First-principles data

Crystal & Space group & Case & Functional & Remark & Mean density of states in a window of roughly ±0.2 eV centred on EF [states/eV per atom] & Mean magnitude of the group velocity on the Fermi surface [10⁵ m/s] & Spin polarization near the Fermi level [%] & max. atomic spin moment ms [μ_B] & E_strained − E_unstrained [meV atom⁻¹] & Mean biaxial stress (tension positive) [GPa] \\
\hline
Mn2OsSi & Pmmm & under biaxial strain of +2.4% in the (100) plane & DFT-PBEsol & doubtful & 0.500 & 2.746 & 82.69 & 2.754 & 16.94 & 9.576 \\